Calculated properties

We ran r2SCAN on the 99Ru Mössbauer spectrum of Ir<sub>3</sub>RuV<sub>4</sub> in Pmc2<sub>1</sub>, #26 and found that its Ru Mössbauer isomer shift with respect to ruthenium metal is 0.01 mm/s, its eQV_zz(Ru) is 0.15 mm/s, its electric field gradient V<sub>zz</sub> at Ru is 1.87 ×10²¹ V/m² and its Ru quadrupolar asymmetry parameter η<sub>Q</sub> is 0.29. When the 99Ru Mössbauer spectrum of In<sub>5</sub>RuY<sub>3</sub> in P-62m, #189 is calculated with r2SCAN, the Ru Mössbauer isomer shift with respect to ruthenium metal is -0.40 mm/s, the eQV_zz(Ru) is -0.20 mm/s, the electric field gradient V<sub>zz</sub> at Ru is -2.53 ×10²¹ V/m² and the Ru quadrupolar asymmetry parameter η<sub>Q</sub> is 0.00. We ran r2SCAN on the 99Ru Mössbauer spectrum of PdRuTa<sub>2</sub> in P4/mmm, #123 and found that its Ru Mössbauer isomer shift with respect to ruthenium metal is 0.09 mm/s, its eQV_zz(Ru) is 0.40 mm/s, its electric field gradient V<sub>zz</sub> at Ru is 5.14 ×10²¹ V/m² and its Ru quadrupolar asymmetry parameter η<sub>Q</sub> is 0.00. We ran r2SCAN on the 99Ru Mössbauer spectrum of AuRu<sub>2</sub>La<sub>6</sub> in C2/m, #12 and found that its Ru Mössbauer isomer shift with respect to ruthenium metal is -0.06 mm/s, its eQV_zz(Ru) is 1.20 mm/s, its electric field gradient V<sub>zz</sub> at Ru is 15.5 ×10²¹ V/m² and its Ru quadrupolar asymmetry parameter η<sub>Q</sub> is 0.36. We ran r2SCAN on the 99Ru Mössbauer spectrum of GaRu<sub>2</sub>Sc in P4/mmm, #123 and found that its Ru Mössbauer isomer shift with respect to ruthenium metal is -0.40 mm/s, its eQV_zz(Ru) is -0.30 mm/s, its electric field gradient V<sub>zz</sub> at Ru is -3.87 ×10²¹ V/m² and its Ru quadrupolar asymmetry parameter η<sub>Q</sub> is 0.02. We ran r2SCAN on the 99Ru Mössbauer spectrum of Ba2RuCuGa6 in R-3m and found that its Ru Mössbauer isomer shift with respect to ruthenium metal is -0.38 mm/s, its eQV_zz(Ru) is 0.13 mm/s, its electric field gradient V<sub>zz</sub> at Ru is 1.72 ×10²¹ V/m² and its Ru quadrupolar asymmetry parameter η<sub>Q</sub> is 0.01. We ran r2SCAN on the 99Ru Mössbauer spectrum of Al<sub>5</sub>RuFe<sub>4</sub> in P4/mmm, #123 and found that its Ru Mössbauer isomer shift with respect to ruthenium metal is -0.41 mm/s, its eQV_zz(Ru) is 0.36 mm/s, its electric field gradient V<sub>zz</sub> at Ru is 4.70 ×10²¹ V/m² and its Ru quadrupolar asymmetry parameter η<sub>Q</sub> is 0.76. We ran r2SCAN on the 99Ru Mössbauer spectrum of RuNi<sub>4</sub>V in Cmcm, #63 and found that its Ru Mössbauer isomer shift with respect to ruthenium metal is 0.03 mm/s, its eQV_zz(Ru) is 0.30 mm/s, its electric field gradient V<sub>zz</sub> at Ru is 3.82 ×10²¹ V/m² and its Ru quadrupolar asymmetry parameter η<sub>Q</sub> is 0.19. When the 99Ru Mössbauer spectrum of Fe3Ru in P4/mmm is calculated with r2SCAN, the Ru Mössbauer isomer shift with respect to ruthenium metal is -0.11 mm/s, the eQV_zz(Ru) is -0.36 mm/s, the electric field gradient V<sub>zz</sub> at Ru is -4.62 ×10²¹ V/m² and the Ru quadrupolar asymmetry parameter η<sub>Q</sub> is 0.00. When the 99Ru Mössbauer spectrum of Ru<sub>2</sub>V<sub>5</sub> in C2/m, #12 is calculated with r2SCAN, the Ru Mössbauer isomer shift with respect to ruthenium metal is 0.18 mm/s, the eQV_zz(Ru) is 0.25 mm/s, the electric field gradient V<sub>zz</sub> at Ru is 3.29 ×10²¹ V/m² and the Ru quadrupolar asymmetry parameter η<sub>Q</sub> is 0.45. We ran r2SCAN on the 99Ru Mössbauer spectrum of RuBi<sub>2</sub>AgO<sub>6</sub> in R3, #146 and found that its Ru Mössbauer isomer shift with respect to ruthenium metal is -0.04 mm/s, its eQV_zz(Ru) is 0.14 mm/s, its electric field gradient V<sub>zz</sub> at Ru is 1.86 ×10²¹ V/m² and its Ru quadrupolar asymmetry parameter η<sub>Q</sub> is 0.15. When the 99Ru Mössbauer spectrum of YRu3Si7 in R-3c is calculated with r2SCAN, the Ru Mössbauer isomer shift with respect to ruthenium metal is -0.16 mm/s, the eQV_zz(Ru) is -0.20 mm/s, the electric field gradient V<sub>zz</sub> at Ru is -2.54 ×10²¹ V/m² and the Ru quadrupolar asymmetry parameter η<sub>Q</sub> is 0.71. We ran r2SCAN on the 99Ru Mössbauer spectrum of Ru2NbGa in P4/mmm and found that its Ru Mössbauer isomer shift with respect to ruthenium metal is -0.29 mm/s, its eQV_zz(Ru) is -0.49 mm/s, its electric field gradient V<sub>zz</sub> at Ru is -6.38 ×10²¹ V/m² and its Ru quadrupolar asymmetry parameter η<sub>Q</sub> is 0.00. When the 99Ru Mössbauer spectrum of NiRuSbO6 in P-31c is calculated with r2SCAN, the Ru Mössbauer isomer shift with respect to ruthenium metal is 0.04 mm/s, the eQV_zz(Ru) is 0.16 mm/s, the electric field gradient V<sub>zz</sub> at Ru is 2.11 ×10²¹ V/m² and the Ru quadrupolar asymmetry parameter η<sub>Q</sub> is 0.21. We ran r²SCAN+rVV10 on the 99Ru Mössbauer spectrum of C<sub>7</sub>H<sub>5</sub>ClO<sub>2</sub>Ru in P2<sub>1</sub>/c, #14 and found that its Ru Mössbauer isomer shift with respect to ruthenium metal is -0.26 mm/s, its eQV_zz(Ru) is 0.89 mm/s, its electric field gradient V<sub>zz</sub> at Ru is 11.5 ×10²¹ V/m² and its Ru quadrupolar asymmetry parameter η<sub>Q</sub> is 0.74. When the 99Ru Mössbauer spectrum of ZrRu<sub>2</sub>Ge in Fm-3m, #225 is calculated with r2SCAN, the Ru Mössbauer isomer shift with respect to ruthenium metal is -0.58 mm/s and the eQV_zz(Ru) is 0.00 mm/s.